{"compound": "rhombohedral LiAg", "space_group": "R-3m, rhombohedral", "system": "Cu replacing Li, substituted fraction x = 1/16", "method": "PBE", "D(E) averaged from about 0.4 eV below to about 0.4 eV above E_F [states/eV per atom]": 0.333}
{"compound": "rhombohedral SiSn", "space_group": "R-3m, rhombohedral", "method": "PBEsol", "cell parameter a [angstrom]": 4.178, "c [angstrom]": 21.20}